First-principles data

Task: estimate the TM result for a neutral Sc monovacancy in Sc4CdZnO8 (F-43m, no. 216) (28-atom cell).
Answer: total magnetic moment per cell 3 μB and maximum atom-resolved spin moment 0.449 μB

Q: What does PET-MAD-S 1.6 (machine-learned potential) give for RaPo3 (P4/mbm)?
A: The B_0 is 29 GPa.

Q: What does r2SCAN+D3(BJ) give for Ca incorporated on the Sr sublattice in alpha-Sr2VO4 (1 in 10)?
A: The electronic DOS in a window of about ±0.4 eV centered on the Fermi energy is 0.253 states/eV per atom, the spin polarization near the Fermi level is 94.47 %, the total magnetic moment per cell is 4.997 μB and the maximum atom-resolved spin moment is 0.993 μB.

Q: What does sX-LDA give for CaAg2SnS4 (I-42m, no. 121)?
A: The computed band gap is 1.9 eV.